Br on O's site in monoclinic HfO2 (P21/c) (charge 0, spin 1/2, on the O site with 3 Hf at a mean 2.08 Å, about C1 symmetry, nucleus: Hf with 6 O at 2.08 to 2.24 Å and 1 Br at 2.49 Å, with the most spin) was studied in PBEsol on HSE06 geometries (remark: hardly checked against measurements for such a metal; the orbital term is left out, and may be large; the isotropic part lacks core polarization), where its ¹⁷⁷Hf isotropic hyperfine parameter a_iso equals -3.66 MHz and its ¹⁷⁷Hf anisotropic hyperfine parameter b (A∥ = a + 2b) equals -6.47 MHz.